HSE06 run on monoclinic Pd8SiTe2 (C2/m, no. 12) finished: theoretical band gap = 0.00 eV
r2SCAN+U run on Ni5Nb(PO4)6 (R3) finished: energy above hull = 116 meV/atom, density = 3.66 g/cm³